Computed values

* rocksalt MgO/BeO (110) superlattice, 2 and 2 cation planes in turn, stress-free, space group P1, pseudocubic axes a ≤ b: DFT-LDA (remark: the same calculation in PBEsol on the r2SCAN+rVV10 structure missed its lab check; the rock-salt cell is probably only metastable) optical permittivity along a 3.10, optical permittivity along b 3.10, optical permittivity along c 3.09
* amorphous SiO2 (1.4 free OH nm⁻²), one impact of a neutral 25 eV Ar atom, incident along the normal, aimed at a point 0.1 Å from the middle of the widest gap between the top atoms, on a line that passes 0.78 Å from O 3.4 Å below the top and 1.48 Å from Si 3.7 Å below the top, slab at 0 K: r2SCAN molecular dynamics (remark: the total energy wasn't well conserved; one trajectory, not a mean; a learned potential made the glass) greatest recoil energy of any of the slab's O atoms 8.01 eV, greatest recoil energy of any of the slab's Si atoms 1.07 eV, greatest recoil energy of any of the slab's H atoms 0.09 eV
* amorphous indium gallium oxide with an atomic In:Ga ratio of 1:2, O atom (of those within 4 Å) whose 1s level changes most at an O vacancy holding one H (charge +1): LAK ΔSCF on r2SCAN geometries (remark: not checked against measurements; a learned potential made the glass; some sites include a lasting rearrangement of the glass) scatter (1σ) of the core-level O 1s binding-energy shift (over 6 sites) 0.37 eV
* amorphous oxide with a metal composition of In:Ga:Zn = 3:2:1, O atom (bonded to 2 In, 1 Ga and 1 Zn; 2.76 Å from the defect) at an O vacancy holding one H (charge -1; as H on metal; the missing O was bonded to 2 In and 1 Zn; nearest metals In at 2.0 Å, Zn at 2.3 Å, In at 2.5 Å, Ga at 2.8 Å and Ga at 3.4 Å): LAK on r2SCAN geometries (remark: such values missed their lab check; a learned potential made the glass; it may ionize in a larger cell; metals trap two of the electrons, and in HSE06 such forms are almost never as stable as charge +1) quadrupole coupling C_Q of ¹⁷O 1.59 MHz
* bare TiN(100), reaction Mo(PhEt)2 → Mo(PhEt)* + PhEt* (Mo(PhEt)2 = bis(ethylbenzene)molybdenum) at a full inhibitor layer of butanal (bound by butanal → C4H7O* + ½ H2; 5.6 per nm²), less one molecule per cell,, 1.78 nm² cell, gas at 10 Pa: transition-state theory on r2SCAN+rVV10 (remark: not checked against measurements; from a constrained structure, not a true saddle; the final products' energy is unknown; with estimated vibrations) log10 of the net rate per site in s⁻¹, ignoring competing reactions (150 °C) -91.1, log10 of the net rate per site in s⁻¹, ignoring competing reactions (250 °C) -74.1, log10 of the net rate per site in s⁻¹, ignoring competing reactions (350 °C) -62.4
* the gas-phase protolysis Ru(C2H5)Cp(CO)2 + HI → Ru(C2H5)I(CO)2 + CpH: ωB97M-V//ωB97X-D3(BJ) (remark: this method missed its lab check on activation energies) activation enthalpy at 298 K (from separated reactants, singlet path) 112.5 kJ/mol
* β-Ga2O3 in C2/m, N on O's site next to a vacancy of Ga, charge +3, spin 1/2, on the Ga site with 4 O at a mean 1.84 Å and the O site with 3 Ga at a mean 1.91 Å, about Cs symmetry, nucleus: Ga with 5 O at 1.89 to 2.03 Å, 3.27 Å from the atom with the most spin, mean of 2 alike: HSE06 hybrid DFT (remark: the isotropic part lacks core polarization) isotropic ⁶⁹Ga hyperfine coupling a 6.08 MHz, axial ⁶⁹Ga hyperfine coupling b (A∥ = a + 2b) 1.33 MHz
* SiO2 on (001) silicon under 1.5% in-plane biaxial compression, Si atom (bonded to 4 Si at 2.33 to 2.34 Å; 2.6 Å from the defect's centre; 8.9 Å into the Si from the interface) at interstitial H (charge -1; 9.0 Å into the Si from the interface) in a stack: r2SCAN ΔSCF on HSE06 geometries (remark: atoms' shifts narrowly missed their lab check; one small model of the interface; the frozen core made Si's shifts 12% too large in test molecules) core-level Si 2p binding-energy shift (relative to the same atom without the defect) -0.57 eV